{"formula": "AgBiS2", "sg": "C2/c", "xc": "r²SCAN", "G [GPa]": 10, "Young's modulus E [GPa]": 28}